[DFT (PBEsol)] perfect crystal of hcp Ru, pure uniaxial strain normal to (213̄0) at 0 K, in the smallest cell, which cannot slip (remark: not checked against measurements): theoretical strength σ_th (maximum normal stress in tension) = 48.1 GPa
[RPBE//r2SCAN+rVV10] hydrogen-passivated Si₀.₅Ge₀.₅(100)-2×1 surface with a single H bonded to every dimer atom, etch step (*Si)SiH3 + *Ge-H → *Si-*Ge + SiH4(g) (SiH4 leaving, with a neighbour's H; once the site has reacted with 2 H2), on the Si atom starting with three Si–H bonds (1.48, 1.49, 1.49 Å) and one Si–Si bond (2.35 Å), rupture of the 2.35 Å bond, 1.22 nm² per cell (remark: not checked against measurements; may include the relief of strain in an etched pit; one random arrangement of the alloy): reaction energy to the adsorbed products, before desorption = 1.48 eV
[r2SCAN-D4/SMD//B3LYP-D4 with 12 explicit outer waters] aqueous redox couple [Cu(C₆H₅O₃)(H₂O)₄]⁺/[Cu(C₆H₅O₃)(H₂O)₂], written as [Cu(C₆H₅O₃)(H₂O)₄]⁺ + e⁻ ⇌ [Cu(C₆H₅O₃)(H₂O)₂] + 2 H₂O, ligand, in any protonation state: maltolate (remark: the method's mean absolute error on like measurements is 0.30 V): standard reduction potential E° versus the standard hydrogen electrode = -0.15 V
[HISS] a Si dangling bond (backed by two O and one Si) near the interface of SiO2 on Si(001) (model 2), 0.9 Å into the amorphous SiO2 from interface 1, total charge 0, reaction: Si-Cl + H2O → Si-OH + HCl (remark: one path at one site in one model; not checked against measurements): forward reaction barrier = 1.53 eV, activation energy of the reverse reaction = 1.77 eV, ΔE_rxn = -0.24 eV
[HSE06 on r2SCAN+rVV10 geometries] wurtzite AlN with O on 6.25% of the anion sites and compensating vacancies on 2.08% of the cation sites, (0001) film at -3% biaxial strain, Al47N45O3 cell, lowest unconstrained path found for polarization reversal in 48 formula units: theoretical E_g (at the transition state) = 4.81 eV
[r2SCAN meta-GGA] alpha-Al₂O₃ (R3̄c), pair made of a Si dopant on an Al site and a Ge dopant on an Al site, charge -2, C3 symmetry, local vibrational mode: the highest of 2, 2-fold degenerate: fraction of the mode's kinetic energy localized on the defect's Si atom = 0.36, proportion of the vibrational mode's kinetic energy carried by an O neighbour 1.63 Å away from the Si of the defect (greatest share of 3 such neighbours) = 0.18, fraction of the mode's kinetic energy on an O atom 1.63 Å from the defect's Si (2nd largest fraction among 3 such atoms) = 0.18, KE(O)/KE(mode) for O at 1.63 Å from defect Si (3rd highest ratio of 3 such atoms) = 0.18
[RPBE on r2SCAN geometries] RuSi (Pm3̄m), Co impurity, chemical potentials bounded by the elemental phases or spontaneous vacancy formation, competing compounds not considered (remark: the same calculation in r2SCAN missed its lab check; a structure wasn't relaxed in its final electronic state; this route is in doubt): equilibrium E_a for Ru-vacancy-assisted diffusion from the ground-state site, Ru-rich = 4.41 eV, equilibrium activation energy for diffusion by the Ru vacancy mechanism, relative to its most stable site (Si-rich limit) = 3.94 eV
[DFT (PBEsol)] β-Si₃N₄(0001) surface terminated with 6.0 NH₂ and 6.0 NH per nm², band of the bend of CH bonded to two C (the 9th highest in wavenumber of 9 such; one mode per cell) at the reacting site after the step N-H* + SiPh(OMe)3 → N-SiPh(OMe)2* + MeOH, 1.5 nm² surface cell (remark: not checked against measurements; the product may have lower forms; rough, from few k-points): per-cell infrared absorption intensity summed over x and y in the surface plane = 18 km/mol
[HSE06 on r2SCAN+rVV10 geometries] layered hexagonal (held flat) GaN with Sr on 12.5% of the cation sites and Zr on 12.5% of the cation sites, stress-free, one quasi-random Ga36Sr6Zr6N48 cell (remark: this method missed its lab check): theoretical E_g (counting any defect levels) = 2.10 eV
[RPBE] Si dangling bond back-bonded to two Si and one O near the interface of the HfO₂/SiO₂/Si(001) stack, 0.5 Å into the Si from interface 4, the lower (001) face of Si against SiO2, total charge 0, reaction: Si• + H2 → Si-H + H (remark: one path at one site in one model; the same calculation in HSE06 missed its lab check): reaction energy referenced to isolated reactants, with the products fully separated = 1.09 eV
[DFT-LDA] ZrO₂ in the polar orthorhombic Pca2_1 phase, (101) layer, 0% biaxial strain, lowest polarization-inversion path found with no constraint on the path, 32 formula units (remark: not checked against measurements; its saddle is one of uniform reversal): ferroelectric switching energy barrier = 39.7 meV per formula unit
[r2SCAN + T-matrix and Boltzmann transport] 4H-SiC (P63mc), Nb on Si's site, 4H polytype, quasi-cubic (k) Si site, charge -1, 2 unpaired electrons, no free-carrier scattering, 1e20 defects/cm³, averaged over directions (remark: this method missed its lab check on dopants that give free carriers; the defect's scattering is probably a little low; leaves out scattering by the defect's spin or reorientation; rough, as its electronic state depends on the k-points): κ_L at 200 K = 253 W/m-K, κ_L at 400 K = 123 W/m-K, κ_L at 600 K = 85.6 W/m-K
[rev-vdW-DF2] an antiparallel bilayer of GaSe-type AlTe midway between AbbA BaaB and AbbA CbbC stacking, sites lettered from the bottom, anions in capitals (remark: not checked against measurements; sensitive to the choice of valence shells): energy difference from the AbbA BaaB stacking = 17.63 meV per unit cell, vertical separation between the closest atomic planes of neighboring layers = 3.618 angstrom
[rev-vdW-DF2] Al–CH₃CH(CH₂)CH₃ bond cleavage in Al(CH₃CH(CH₂)CH₃)Br₂* to AlBr₂* + CH₃CH(CH₂)CH₃* on the Al-terminated (110) surface of D023-ZrAl₃ (remark: this method puts whole depositions too far uphill): reaction energy with each species adsorbed separately = 0.24 eV
[r2SCAN + Landauer transport] Σ9(221)[11̄0] STGB in CsCl-type RuAl with Co substituted for Al, 1.25 solute atoms/nm² (remark: this method missed its lab check on pure metals' clean boundaries; what a magnetic solute adds depends strongly on the functional; the functionals differ on the solute's moment; may not be converged): spin-up specific resistance = 1.86 fΩ m², spin-resolved specific resistance (spin down) = 2.14 fΩ m²
[rev-vdW-DF2] CHCHCHCC(a) → CHCHCC(a) + CH(a) at the Al-terminated Ni₂Al₃(101̄1) surface (remark: this method missed its lab check): E_TS − E_IS, with the adsorbed reactant as initial state = 1.56 eV
[r2SCAN+rVV10] Ru/o-Hf₀.₅Zr₀.₅O₂/Ru stack in short circuit ((001)-oriented Pca2_1 film, (0001)-oriented metal), 8 cation planes thick, ordered alloy, hcp Ru strained to fit the film, abrupt single-domain model, polarization counted from cubic fluorite, polarized from bottom to top, with one O moved from the film's outermost layer into the electrode at the bottom interface, one per 79 Å², neutral cell, planes counted from the interface that the polarization points away from (remark: not checked against measurements; the electrode is strained by up to 5.9%): layer-resolved density of states at E_F for cation layer 7 = 0.0061 per eV per cation, layer-resolved density of states at E_F for cation layer 8 = 0.14 per eV per cation
[r2SCAN meta-GGA] amorphous In-Ga oxide (In:Ga = 1:1), O atom (bonded to 3 In and 1 Ga at 1.97 to 2.20 Å), defect-free, quenched sample 8 (remark: such values missed their lab check; a learned potential made the glass): ¹⁷O NMR quadrupolar coupling parameter C_Q = -2.23 MHz, η (EFG) = 0.34
[r2SCAN with HSE06 band edges] MgZn7Se8 (F-43m), Ta on Mg's site, an ordered alloy, with the pure elements as reservoirs (remark: not checked against measurements): formation energy for E_F in the middle of the band gap = 3.25 eV, stable charge state q at midgap E_F = 1 e
[r2SCAN ΔSCF on r2SCAN+rVV10 geometries] clean Ta(110), Cl atom (in BCl2; bonded to B) of the adsorbed product of the step BCl3 → BCl2* + Cl*, areal coverage of 0.81 per square nanometer (remark: its lab check passed, but had no case like this; the product may have lower forms): Cl 2p3/2 BE (vs. E_F, one-point calibration to experiment) = 199.06 eV
[ωB97X-D3(BJ)] HfH₂Cl₂ + SiH₄ → HfH₃Cl + SiH₃Cl (gas-phase ligand exchange): ΔS of reaction at 1 bar and 298 K = 9.5 J/(mol K), reaction zero-point energy change ΔE_ZPE = -1.8 kJ/mol
[r2SCAN ΔSCF on HSE06 geometries] SiO₂/Si₃N₄, N atom (bonded to 1 N at 1.51 Å and 2 Si at 1.72 to 1.82 Å; 2.6 Å from the defect's centre; 3.5 Å into the amorphous Si3N4 from the interface) at interstitial O (charge 0; 2.4 Å into the amorphous Si3N4 from the interface) in a stack (remark: atoms' shifts narrowly missed their lab check; one small model of the interface; atoms move off their sites): N 1s chemical shift from the average binding energy in the bulk-like region of the amorphous Si₃N₄ in the absence of the defect = 1.25 eV
[DD-PBE0 on HSE06 geometries] bixbyite In2O3 (Ia-3), Ga on In's site next to N on O's site, charge +2, spin 1/2, on the In site with 6 O at a mean 2.19 Å, about C1 symmetry, nucleus: In with 6 O at 2.10 to 2.26 Å, 3.15 Å from the atom with the most spin: C_Q(¹¹⁵In) = 193 MHz, net spin within the atom's Voronoi cell = 0.006 electrons
[binary-encounter-Bethe (BEB) theory on Hartree-Fock orbitals with an ωB97M-V threshold] gaseous BH2(NMe3), name: dihydrido(trimethylamine)boron (remark: this method missed its lab check): maximum of the total ionization cross section σ_ion(E) for electron collisions = 13.6 Å²